DFT results

| Formula | Space group | System | Theory | Remark | Result |
|---|---|---|---|---|---|
| amorphous multicomponent oxide with In, Ga and Zn cations in a mole ratio of 1:4:1 | - | O atom (bonded to 3 Ga at 1.85 to 1.94 Å), undefected host, quenched structure no. 1 | r2SCAN with semicore states | such values missed their lab check; a learned potential made the glass | ¹⁷O NMR quadrupolar coupling parameter C_Q 5.08 MHz |
| a free-standing (010) film of 6 cation layers cut from polar orthorhombic (Pca21) HfO2 | - | polar axis c, with 2 HCl taken up on each face per 26 Å² cell | LDA on r2SCAN+rVV10 geometries | not checked against measurements | surface energy per unit area (mean of both faces, relative to the crystal and free HCl at 0 K) -0.55 J/m2; relative energy ΔE taking the bulk m-phase (P21/c) and isolated HCl at 0 K as zero -100.6 meV per cation; energy of the uncleaved crystal above the bulk monoclinic phase (space group P21/c) 48.6 meV per cation; average adsorption energy E_ads per HCl molecule, referenced to the clean slab (negative if favourable) -2.198 eV |
| 2H-WS2 | P6_3/mmc, #194 | Au at the W position | r2SCAN+rVV10 with HSE06 band edges | spin-orbit coupling matters here, and is left out; less sure for a partly filled d or f shell; a charge may not be stable; a lower state may be missing | (-1/-2) thermodynamic transition level above the valence band edge 1.42 eV; (-1/-2) thermodynamic transition level below the conduction band edge 0.17 eV |
| CH3CH2C(ads) → CH3CHC(ads) + H(ads) on the Ru(10-11) surface | - | - | rev-vdW-DF2 | this method missed its lab check | forward activation barrier from the adsorbed reactant 0.52 eV |
| wurtzite CdS | P6_3mc, #186 | C at an interstitial site | r2SCAN+rVV10 | the spin is unsure; a lower state may be missing | no. of unpaired e⁻ (charge +4) 0.0; no. of unpaired e⁻ (charge +3) 1; no. of unpaired e⁻ (charge +2) 0.0; no. of unpaired e⁻ (charge +1) 1; no. of unpaired e⁻ (charge 0) 2; on-site magnetic moment of C in the +3 charge state, integrated over the PAW sphere 0.38 Bohr magnetons |
| lone niobium atom on a free-standing one-layer 1H-WS2 membrane with a small pore of two neighbouring missing S columns | - | - | rev-vdW-DF2 on r2SCAN+rVV10 geometries | the same calculation in r2SCAN+rVV10 missed its lab check | maximum binding energy over all sites, relative to the free atom (positive = bound) 6.24 eV; transition-state energy relative to the isolated atom, for passage through the sheet -3.53 eV; energy at the most stable site relative to an adatom on the pristine sheet -3.82 eV; energy at the through-sheet saddle point with respect to an adatom on the defect-free sheet -1.11 eV |
| wurtzite BeO | - | Co at the Be position | DD-RSH-CAM | - | Co–O nearest-neighbour bond length for charge +2 1.81 angstrom; magnitude of the Co displacement from its lattice site for defect charge +2 0.03 angstrom; Co–O nearest-neighbour bond length for charge +1 1.80 angstrom; magnitude of the Co displacement from its lattice site for defect charge +1 0.08 angstrom; Co–O nearest-neighbour bond length for charge 0 1.88 angstrom; magnitude of the Co displacement from its lattice site for defect charge 0 0.03 angstrom |
| gas-phase reaction TaF4(NHtBu) → TaF4 + NHtBu | - | - | a collision-limit estimate on ωB97M-V//PBE0-D3(BJ) | not checked against measurements | log10 of the upper-bound first-order rate constant (s⁻¹) in the high-pressure limit at 200 °C -22.2; log10 of the upper-bound first-order rate constant (s⁻¹) in the high-pressure limit at 300 °C -14.8; log10 of the upper-bound first-order rate constant (s⁻¹) in the high-pressure limit at 400 °C -9.6 |
| gas-phase reaction AlH(CH3)Cl → Al(CH3)Cl + H | - | - | r2SCAN+rVV10//PBE0-D3(BJ) | not checked against measurements | enthalpy of reaction at 298 K 334.8 kJ mol⁻¹ |
| thermal RhSi ALD (first pulse: [RhCl(PF3)2]2, second pulse: Si2H6, substrate: Si-terminated RhSi(011), prototype: MnP, axes: b < a < c) | - | doses: 10 Pa for 2 s then 100 Pa for 10 s, with 5 s purges | a mean-field microkinetic model on r2SCAN+rVV10//rev-vdW-DF2 (worse than guessing on published processes) | this model missed its lab check; growth from the precursor alone may be false; some by-products' volatility is assumed; saturation is unsure, as dense layers rebuild the surface; no growth of RhSi; that may be false, as this functional puts deposition too far uphill | net GPC (Rh, 100 °C) 0.00 atoms/nm²; net GPC (Si, 100 °C) 0.00 atoms/nm²; net GPC (Rh, 200 °C) 0.00 atoms/nm²; net GPC (Si, 200 °C) 0.00 atoms/nm² |
| gas-phase dissociative ionization e⁻ + InH3(SMe2) → InH2(SMe2)⁺ + H + 2 e⁻ | - | - | CCSD(T)//ωB97X-D3(BJ) | not checked against measurements | thermodynamic threshold energy at 0 K 8.72 eV |
| diamond cubic Si | Fd-3m | As on Si's site next to interstitial F, charge +1, spin 1/2, about Cs symmetry, nucleus: As with 4 Si at 2.39 to 2.42 Å, part of the defect, 2.4 Å from the atom with the most spin | DD-PBE0 on HSE06 geometries | this charge is never the stable one; probably depends on the cell's size | ⁷⁵As NQCC -31.6 MHz; atomic spin population (Voronoi partitioning) 0.045 electrons |